DFT results

TaN [No. 189], B_i migration, kick-out configuration with B in place of N at the energy minimum, transport along the fastest axis [001], B2H6/H2 atmosphere with 1 bar of each gas, hypothetical dilute solution with no compound forming by r²SCAN+rVV10 + harmonic transition-state theory on rescaled r²SCAN geometries and vibrations (remark: not checked against measurements; one saddle of the network is mostly a move of host atoms, with an assumed prefactor) → common logarithm of the permeability coefficient in atoms per metre per second at 100 °C -59.7, common logarithm of the permeability coefficient in atoms per metre per second at 400 °C -20.5, common logarithm of the permeability coefficient in atoms per metre per second at 800 °C -2.2